Crystal & Space group & System & Theory & Remark & Result \\
\hline
HfN & Fm$\bar{3}$m & substitutional platinum impurity at the hafnium site, chemical potentials bounded by the elemental phases or spontaneous vacancy formation, competing compounds not considered & optB86b-vdW on r2SCAN geometries & not checked against measurements & heat of solution of bulk platinum at the Hf-rich limit 4.68 eV; heat of solution of bulk platinum at the N-rich limit 3.02 eV \\
copper interstitial in amorphous HfSiO$_4$ & - & charge q = +1, E$_F$ − E$_{VBM}$ = E$_g$/2, mean of the per-cell minimum-energy sites & r2SCAN+rVV10 on r2SCAN geometries & not checked against measurements; a learned potential made the glass & solution energy relative to bulk Cu 0.58 eV; solution energy referenced to the isolated Cu atom -3.55 eV \\